DFT results

Task: estimate the r2SCAN meta-GGA result for Ge7C in Amm2.
Answer: density of states within about 0.2 eV of the Fermi level 0.098 states/eV per atom

Q: What does PET-OMat-S (machine-learned potential) give for anatase-type SnO₂ (+2% uniaxial strain along [001])?
A: The energy relative to the unstrained cell is 2.026 meV/atom and the uniaxial stress, positive in tension is 2.291 GPa.

Task: estimate the DFT (PBE) result for orthorhombic tridymite (SiO2) in C2221 (+2% biaxial strain in the (001) plane).
Answer: lowest optical phonon at the zone centre (negative if imaginary) 41.08 cm⁻¹

Q: What does PBE+D4 give for Al5InGa2Sb2As6 in Pm?
A: The mean electron mass is 0.07 m_e.

Q: What does r2SCAN meta-GGA give for Ge4SSe7 in C2?
A: The lattice constant a is 11.10 Å, the lattice constant b is 5.955 Å, the lattice constant c is 11.21 Å, the density is 4.370 g/cm³, the mean distance to the nearest neighbour is 2.337 Å and the β of the conventional cell is 116.1 °.

Task: estimate the PET-OMat-S (machine-learned potential) result for InAg₂Mg in Fm-3m (on the lattice of MgAg2Cd) (remark: without LO-TO splitting).
Answer: top optical phonon 194 cm-1

Q: What does r2SCAN+rVV10 give for AsS in P6₃/mmc (remark: doubtful: it includes the strain energy of another functional's geometry)?
A: The energy relative to the P21/c structure is 515.0 meV/atom.

Task: estimate the PET-MAD-S 1.6+D3(BJ) (machine-learned potential) result for BiZrBaNaO₆ in F-43m (+1.2% biaxial strain in the (001) plane).
Answer: volume 14.6 Å³/atom